First-principles data

## Ca2NbIr4Ge3 (P-4m2)
r2SCAN results
ρ × λ (worst axis): 78.3 ×10⁻¹⁶ Ω m²

## ScRh6Ir (P4/mmm)
r2SCAN results
ρ × λ (worst axis): 7.99 ×10⁻¹⁶ Ω m²

## MnNi$_{12}$Si$_{3}$ (P4/mmm, No. 123)
r2SCAN results
ρ × λ (worst axis): 23.2 ×10⁻¹⁶ Ω m²
transport spin polarization: 45 %

## Sc$_{7}$Co$_{2}$Te$_{2}$ (Imm2, No. 44)
r2SCAN results
ρ × λ (worst axis): 313 ×10⁻¹⁶ Ω m²

## NdCuSi (P63/mmc)
r2SCAN results
ρ × λ (worst axis): 68.1 ×10⁻¹⁶ Ω m²

## NbBi (Pmma)
r²SCAN+rVV10 results
ρ × λ (worst axis): 29.9 ×10⁻¹⁶ Ω m²

## BaMg3Si2 (C2/m)
r2SCAN results
ρ × λ (worst axis): 91.7 ×10⁻¹⁶ Ω m²

## MnPd2 (Pnma)
r2SCAN results
ρ × λ (worst axis): 33.8 ×10⁻¹⁶ Ω m²

## Mg$_{4}$RhPtSi$_{2}$ (P$\bar{6}$m2, No. 187)
r2SCAN results
ρ × λ (worst axis): 381 ×10⁻¹⁶ Ω m²

## LaNiZn (C2/m, No. 12)
r2SCAN results
ρ × λ (worst axis): 22.0 ×10⁻¹⁶ Ω m²

## Ti$_{4}$NbZn (C2/m, No. 12)
r2SCAN results
ρ × λ (worst axis): 20.6 ×10⁻¹⁶ Ω m²

## Ni$_{3}$Pd$_{3}$Pt$_{2}$ (Immm, No. 71)
r2SCAN results
ρ × λ (worst axis): 8.41 ×10⁻¹⁶ Ω m²
transport spin polarization: 13 %

## Sc$_{2}$FeRh (P4/mmm, No. 123)
r2SCAN results
ρ × λ (worst axis): 12.6 ×10⁻¹⁶ Ω m²
transport spin polarization: 12 %

## RuIr (Pmma)
r2SCAN results
ρ × λ (worst axis): 5.77 ×10⁻¹⁶ Ω m²

## TiNi$_{2}$Al$_{3}$ (P4/mmm, No. 123)
r2SCAN results
ρ × λ (worst axis): 17.2 ×10⁻¹⁶ Ω m²

## LaTa$_{2}$Ir$_{2}$ (I4/mmm, No. 139)
r2SCAN results
ρ × λ (worst axis): 21.2 ×10⁻¹⁶ Ω m²

## TiNb$_{2}$Ga$_{2}$ (P4/mbm, No. 127)
r2SCAN results
ρ × λ (worst axis): 19.4 ×10⁻¹⁶ Ω m²

## Pt3Cu (R-3m)
r2SCAN results
ρ × λ (worst axis): 11.9 ×10⁻¹⁶ Ω m²

## Sc$_{4}$ZrCo (C2/m, No. 12)
r2SCAN results
ρ × λ (worst axis): 26.5 ×10⁻¹⁶ Ω m²
transport spin polarization: 9 %

## CaCu$_{5}$ (R32, No. 155)
r2SCAN results
ρ × λ (worst axis): 18.6 ×10⁻¹⁶ Ω m²

## Dy$_{4}$BIBr$_{4}$ (C2/m, No. 12)
r²SCAN+rVV10 results
ρ × λ (worst axis): 180 ×10⁻¹⁶ Ω m²

## Ho$_{2}$Au$_{2}$In (P4/mbm, No. 127)
r2SCAN results
ρ × λ (worst axis): 28.3 ×10⁻¹⁶ Ω m²

## Zr$_{3}$Ni$_{4}$Al$_{2}$ (C2/m, No. 12)
r2SCAN results
ρ × λ (worst axis): 23.1 ×10⁻¹⁶ Ω m²

## Au4Zn5 (I4/mmm)
r2SCAN results
ρ × λ (worst axis): 9.72 ×10⁻¹⁶ Ω m²

## NiFeIrO$_{6}$ (P$\bar{3}$1c, No. 163)
r²SCAN+U results
ρ × λ (worst axis): 34.0 ×10⁻¹⁶ Ω m²
transport spin polarization: 67 %

## Hf2Ni3Cu2 (C2/m)
r2SCAN results
ρ × λ (worst axis): 20.9 ×10⁻¹⁶ Ω m²

## Y$_{4}$Ir$_{3}$Cu (P4/mmm, No. 123)
r2SCAN results
ρ × λ (worst axis): 16.0 ×10⁻¹⁶ Ω m²
transport spin polarization: 28 %

## V$_{3}$Sb$_{2}$ (C2/m, No. 12)
r2SCAN results
ρ × λ (worst axis): 38.6 ×10⁻¹⁶ Ω m²
transport spin polarization: -32 %

## Lu2Au2Sn (P42/mnm)
r2SCAN results
ρ × λ (worst axis): 41.0 ×10⁻¹⁶ Ω m²

## CuRhSe$_{4}$ (C2/m, No. 12)
r2SCAN results
ρ × λ (worst axis): 47.8 ×10⁻¹⁶ Ω m²

## Au3Sn2Si (C2/c)
r2SCAN results
ρ × λ (worst axis): 22.9 ×10⁻¹⁶ Ω m²

## Mg$_{3}$Ag$_{4}$Ga (Immm, No. 71)
r2SCAN results
ρ × λ (worst axis): 12.2 ×10⁻¹⁶ Ω m²